Compound  Symmetry  Case  Functional  Remark  Relative variation of the volume per atom [%]
KRhSe$_2$  R-3m, No. 166  $\mathrm{Ba_{K}}$ center, 25% Ba  r2SCAN meta-GGA  doubtful  0.832
Ca$_3$InO  Pm-3m, No. 221  $\mathrm{Na_{Ca}}$ center, 8.33% Na  r2SCAN meta-GGA  -  -0.291
AsBiGa$_2$  I-42d, No. 122  $\mathrm{Ge_{Bi}}$ center, 10% Ge  r2SCAN meta-GGA  doubtful: the k-mesh, or the interpolation on it, may be too coarse  -1.972
GeS$_3$Se$_5$Sn$_3$  Pm, No. 6  $\mathrm{Ga_{Sn}}$ center (next to 2 S and 4 Se), 1 in 6  r²SCAN+D3(BJ)  -  0.700